gas-phase dissociation InCpMe⁺ → InCp + CH3⁺ by ωB97M-V//ωB97X-D3(BJ) (remark: not checked against measurements) => dissociation energy at 0 K 4.17 eV
reaction VO⁺(g) → V⁺(g) + O(g) by ωB97M-V//ωB97X-D3(BJ) (remark: not checked against measurements; unsure, as CCSD(T) disagrees) => dissociation energy at 0 K 5.48 eV
gas-phase reaction PI⁻ → P⁻ + I by ωB97M-V//ωB97X-D3(BJ) (remark: not checked against measurements) => dissociation energy at 0 K 2.83 eV
dissociation of Si(NCO)⁺ into Si and NCO⁺ in the gas phase by ωB97M-V//ωB97X-D3(BJ) (remark: not checked against measurements) => dissociation energy at 0 K 9.66 eV
the gas-phase dissociation RuF6⁺ → RuF5⁺ + F by ωB97M-V//ωB97X-D3(BJ) (remark: not checked against measurements; a ground state's spin is unsure; the ion may have a lower form) => dissociation energy at 0 K 0.15 eV
gas-phase dissociation Ta(OEt)5⁺ → Ta(OEt)4 + OEt⁺ (rearranged) by ωB97M-V//ωB97X-D3(BJ) (remark: not checked against measurements) => dissociation energy at 0 K 2.67 eV
gas-phase dissociation Cu(acac)2⁻ → Cu(acac) + acac⁻, acac: acetylacetonato by ωB97M-V//ωB97X-D3(BJ) (remark: not checked against measurements) => dissociation energy at 0 K 1.59 eV
bond cleavage in isolated Sn(OH)4⁻ giving Sn(OH)3⁻ + OH by ωB97M-V//ωB97X-D3(BJ) (remark: not checked against measurements) => dissociation energy at 0 K 1.79 eV
the gas-phase dissociation BMe2(OSiMe3)⁺ → BMe(OSiMe3) + CH3⁺ by ωB97M-V//ωB97X-D3(BJ) (remark: not checked against measurements) => dissociation energy at 0 K 5.08 eV
the gas-phase dissociation Al(CH2tBu)Cl2⁺ → AlCl2 + CH2tBu⁺ (rearranged) by ωB97M-V//ωB97X-D3(BJ) (remark: not checked against measurements) => dissociation energy at 0 K 0.73 eV
gas-phase Cl-loss channel [IrFCl]⁺ → [IrF]⁺ + Cl by ωB97M-V//ωB97X-D3(BJ) (remark: not checked against measurements) => dissociation energy at 0 K 3.11 eV
unimolecular decomposition of isolated BaF⁺ to Ba and F⁺ by ωB97M-V//ωB97X-D3(BJ) (remark: not checked against measurements) => dissociation energy at 0 K 18.65 eV
gas-phase dissociation WCp(CO)(NO)⁺ → W(CO)(NO) + Cp⁺ by ωB97M-V//ωB97X-D3(BJ) (remark: not checked against measurements; the double hybrid and the other functionals disagree) => dissociation energy at 0 K 6.52 eV
the gas-phase dissociation BBr3(PMe3)⁻ (in loosely held pieces) → BBr2(PMe3) + Br⁻ by ωB97M-V//ωB97X-D3(BJ) (remark: not checked against measurements) => dissociation energy at 0 K 1.06 eV
gas-phase dissociation Ta(NtBu)(NH2)⁺ → Ta(NtBu) + NH2⁺ by ωB97M-V//ωB97X-D3(BJ) (remark: not checked against measurements) => dissociation energy at 0 K 8.79 eV
gas-phase reaction BiF5⁻ → BiF4 + F⁻ by ωB97M-V//ωB97X-D3(BJ) (remark: not checked against measurements; unsure, as CCSD(T) disagrees) => dissociation energy at 0 K 3.89 eV